* CH₃-terminated amorphous SiO₂ (4.1 Si-CH₃ nm⁻²), C atom (in C4H8O; bonded to 2 H and 2 C; one of 2 alike) of reacted butanal (turned into C5H11O (with CH3 from the slab, on Si)), coverage 0.69 × 10¹⁴ cm⁻²: r2SCAN+rVV10 (remark: one small patch, and a learned potential made the glass; other products may be lower) bond length C-H 1.10 Å, bond length C-C 1.52 Å, height above the adsorbate-free surface's top heavy atom 0.2 Å
* Ru(0001), with a quarter layer of O in hcp hollows (2×2), C atom (bonded to 3 H and C; one of 2 alike) of intact adsorbed AlMe2(OiPr), coverage 0.99 per nm²: r2SCAN+rVV10 bond length C-H 1.09 Å, bond length C-C 1.52 Å, height above the adsorbate-free surface's top heavy atom 2.7 Å
* Al₂O₃ (amorphous, 7.2 surface OH per nm²), C atom (bonded to 3 H and C) of intact adsorbed EtCOOH, coverage 0.90 × 10¹⁴ cm⁻²: r2SCAN+rVV10 (remark: one small patch, and a learned potential made the glass; the surface is metastable, as it has a lower form) bond length C-H 1.09 Å, bond length C-C 1.52 Å, height above the adsorbate-free surface's top heavy atom 1.6 Å
* Si (elemental silicon), C at an interstitial site adjacent to H at an interstitial site, defect charge 0, C1 point symmetry: PBEsol at r2SCAN's lattice bond length C-H (at the defect, 64-site cell, one k-point) 1.116 Å